Calculated properties

With r2SCAN+rVV10, we obtain for the reaction O-H* + Hf(MeCp)2Me(OMe) → O-Hf(MeCp)2(OMe)* + CH4 (Hf(MeCp)2Me(OMe) = methoxo(methyl)bis(methylcyclopentadienyl)hafnium) on a-HfO2 with a surface OH coverage of 6.7 per nm² (A = 1.19 nm² per cell) (remark: one patch of a glass that a learned potential made) a length of the new Hf-O bond in the product of 1.94 Å.